Simulation summary

rhombohedral Ga1 In2 N4 Sc1 in No. 166 / GGA-PBEsol / incompressibility: 197 GPa
zinc-blende BP in No. 216, under 20 GPa pressure / GGA-PBEsol / calculated VBM–CBM gap: 0.97 eV [measured: BP (adamantine, F-43m) at ambient pressure: band gap 2.0 eV (300 K)]
tetragonal Al1 B2 N3 in No. 119 / PW91 / ΘD (elastic): 1365 K
hexagonal C1 In1 Ti2 in No. 194, +2% biaxial strain parallel to (0001), zero out-of-plane strain / GGA-PBEsol (remark: doubtful) / E_strained − E_unstrained: 13.17 meV atom⁻¹